Calculated properties

Formula  Space group  System  Theory  Result  lab value
BiThNSe2  P4/nmm  temperature: 600, bands: hse06, carriers: holes, doping: 19  strained cells' levels (r2SCAN, without spin-orbit coupling)  DP constant for holes 1.5 eV  -
quartz-type BPO4  P3121  -  DD-r2SCANH  smallest vertical gap relative to the band gap E_g, both from DD-r2SCANH 0.15 eV  -
VHgO3  P-1, #2  (111) surface plane  r2SCAN  surface energy σ 0.3 J/m2  -
PtYSbO6  P312, #149  -  r2SCAN, at 300 K with vibrations  phonon-corrected volume V at 300 K from the r2SCAN meta-GGA 12.85 A^3/atom  -
LuHf3C4  Cmmm  start: r²SCAN  G₀W₀@r2SCAN  excited-electron lifetime at 2 eV from one-shot GW 14.1 fs; G₀W₀ IMFP for 2 eV electrons 13.7 nm; G0W0 hole lifetime at 2 eV 5.2 fs; hole IMFP at 2 eV (G0W0) 1.1 nm; G₀W₀ IMFP for 5 eV electrons 2.9 nm  -
CrO2  Pbcn, #60  -  r2SCAN+U  ρ_calc 4.94 g/cm3; energy relative to competing phases 23 meV atom⁻¹; density of states at the Fermi level 0.19 per eV per atom  CrO2 (rutile, P42/mnm): density 4.89 g/cm³ (X-ray density)
CsGaSi7Te12  P1  -  HSE06  theoretical E_g 2.5 eV  -
PtPdP4  P2_1/c, #14  -  r2SCAN+rVV10  ρ_calc 7.55 g/cm3; energy relative to competing phases 23 meV atom⁻¹; atomization energy per atom 4.75 eV atom⁻¹  -
Sn2GeSi  P6_3mc, #186  -  r2SCAN  magnetic moment 0.0 Bohr magnetons per atom  -
Al2Cu2Te3Se  C2, #5  -  r2SCAN+rVV10  V/N 26 A^3/atom  -
Li2Ge2TeSe2  R-3m, #166  -  r2SCAN+rVV10  frequency of the lowest-lying optic mode at the zone centre -70 1/cm; max. Gamma-point phonon frequency (incl. LO/TO splitting) 365 1/cm  -
RhNiYLu  F-43m, #216  (111) surface plane, without spin polarization  r2SCAN  surface energy σ 1.4 J/m2  -
Al2TlRbO4  R3, #146  -  r2SCAN  aa component of the lattice thermal conductivity tensor at 300 K (BTE with r2SCAN force constants) 2.86 W/m-K; κ_L along b at 300 K (r2SCAN, phonon BTE) 2.86 W/m-K; lattice contribution to the c-axis thermal conductivity at 300 K from Boltzmann transport theory at the r2SCAN level 3.86 W/m-K; phonon mean free path at 50% cumulative lattice thermal conductivity at 300 K (BTE, r2SCAN) 2.9 nm; average LTC at 300 K excluding isotope scattering, from r2SCAN Boltzmann transport calculations 3.20 W/m-K; four-phonon contribution to the total scattering rate of heat-carrying phonons at 300 K (BTE, r2SCAN) 14.5 %  -
orthorhombic PtSi  -  -  r2SCAN  increase in Raman shift of the highest-energy Raman-allowed mode under a linear compression of 1% 12.0 1/cm  -
AlFe2Sb3O12  Cmmm, #65  -  r2SCAN+U  ρ_calc 5.93 g/cm3  -
TcLu6O12  R-3, #148  -  HSE06  theoretical E_g (direct) 1.55 eV  -